Calculated properties

formula & system & functional & result \\
\hline
aqueous [Ni(HO2)2(H2O)4] & octahedral, triplet, ligand bound by 2 O, protonated at O ×2; ligand, in any protonation state: peroxide & ωB97M-V/SMD//B3LYP-D4 with no outer waters & Ni–ligand Wiberg bond order (O donor) 0.24; minimum nickel–water Wiberg bond index 0.14; max Wiberg BO for Ni–aqua bonds 0.15 \\
[Ni(CO₃)(H₂O)₄] in water & distorted octahedral, triplet, ligand bound by 2 O; ligand, in any protonation state: carbonate & ωB97M-V/SMD//B3LYP-D4 with no outer waters & Ni–ligand Wiberg bond order (O donor) 0.22; nickel–water Wiberg bond order (WBO) 0.15 \\